Computed values

* Sn4Ge2SeTe5 [P3m1], +3% biaxial strain in the (0001) plane: HSE06 theoretical minimum direct band gap 0.599 eV
* cinnabar-type mercuric selenide: PBE+D3(BJ) theoretical minimum direct band gap 0.733 eV; vs measured: HgSe (F-43m): band gap = 0.0 eV (zero-gap material)
* cubic germanium monotelluride [Fm-3m, cubic]: HSE06 theoretical minimum direct band gap 0.551 eV
* ordered Ge2.5Si0.5N4 [Pm, monoclinic]: HSEsol theoretical minimum direct band gap 3.979 eV
* Re2HfMoS4Se4, 2D sheet: LDA theoretical minimum direct band gap 0.860 eV
* BiPS3, sheet: HSE06@PBE theoretical minimum direct band gap 1.584 eV
* Mg6ZnO7 [R-3m, rhombohedral]: PBE theoretical minimum direct band gap 3.543 eV
* Mg2SnGeO6 [R3, rhombohedral]: HSE06@PBE theoretical minimum direct band gap 4.762 eV
* InGa2Al3N6 [P3m1], -3% uniaxial strain along [0001]: PBE0@PBE theoretical minimum direct band gap 3.311 eV
* α-beryllium dichloride [Ibam, orthorhombic], +2% biaxial strain in the (100) plane: HSE06 theoretical minimum direct band gap 8.124 eV
* ZrSi5C6 [P3m1, trigonal]: PBEsol theoretical minimum direct band gap 0.708 eV
* AgP2BiS6, 2D sheet: HSE06+D3(BJ) theoretical minimum direct band gap 2.971 eV
* gallium(III) phosphide (GaP), +2.4% biaxial strain in the (001) plane, other dimensions held: PBE+D3 theoretical minimum direct band gap 1.144 eV; vs measured: unstrained GaP (zincblende, F-43m): smallest direct gap = 2.8 eV (0 K)
* Sr2SBr2 [Ibam, orthorhombic]: LDA theoretical minimum direct band gap 2.775 eV
* monoclinic indium(II) selenide, +2.25% biaxial strain in the (010) plane: r2SCAN+rVV10 theoretical minimum direct band gap 1.314 eV; vs measured: unstrained InSe (rhombohedral, R3m): smallest direct gap = 1.35 eV
* ordered CdSe0.5Te0.5 [R3m, rhombohedral], +3% biaxial strain in the (0001) plane, other dimensions held: GLLB-SC theoretical minimum direct band gap 0.812 eV